First-principles data

α-cristobalite SiO<sub>2</sub>(101) with a single-silanol density of 4.9 nm⁻², reaction O-SiMe(NMe2)2* + NH3 → O-SiMe(NH2)(NMe2)* + HNMe2 (co-reactant's ligand exchange; following O-H* + SiMe(NMe2)3 → O-SiMe(NMe2)2* + HNMe2; the grafted Si is bonded to one O of the surface), 1.63 nm² cell by HSE06-D3(BJ)//r2SCAN+rVV10 with a CCSD(T) cluster correction (remark: r2SCAN+rVV10 missed its lab check on barriers; a higher saddle may lie on the way; a lower path may exist) → energy barrier relative to the adsorbed reactants 1.86 eV, TS energy relative to isolated reactants 1.20 eV, E(TS) − E(adsorbed products) 1.53 eV
otherwise unpassivated Ge(001)-(2×1), reaction AsHC(CH3)3* → AsH* + H* + CH2C(CH3)2(g) (β-hydride elimination; the group's β H atom goes to a surface Ge atom that is two bonds from its site) at the two atoms of one dimer (Ge-AsHC(CH3)3 and Ge-H), 2.56 nm² cell by r2SCAN+rVV10 (remark: not checked against measurements; a lower path may exist) → activation energy E<sub>a</sub> 2.32 eV, reverse activation barrier measured from the adsorbed final state 1.41 eV
β-Si3N4(0001) with 6.0 NH2 and 6.0 NH per nm², reaction N-H* + TiBr4 → N-TiBr3* + HBr (first ligand exchange), 1.50 nm² cell by rev-vdW-DF2//r2SCAN+rVV10 (remark: r2SCAN+rVV10 missed its lab check on barriers; a lower path may exist) → E<sub>act</sub>, referenced to an intermediate 0.81 eV, TS energy relative to isolated reactants 0.05 eV, ΔE‡_rev (from an intermediate) 0.18 eV, overall activation energy (maximum energy increase from any state to any later state, including desorption) 0.81 eV
hydroxylated m-HfO<sub>2</sub>(-111), OH_t = 2.3 nm⁻² and OH_br = 2.3 nm⁻² (t = terminal, br = bridging), reaction O-H* + Ga(NMe2)3 → O-Ga(NMe2)2* + HNMe2 (first ligand exchange), 1.31 nm² cell by ωB97M-V//r2SCAN+rVV10 (remark: r2SCAN+rVV10 missed its lab check on barriers; the reference surface relaxed to a lower form; the surface rearranged as it relaxed) → activation barrier relative to the adsorbed state 0.68 eV, E<sub>TS</sub> relative to separated reactants -2.67 eV, reverse activation barrier measured from the adsorbed final state 1.13 eV, overall activation energy, largest rise from any state to a later one, with desorption included 0.87 eV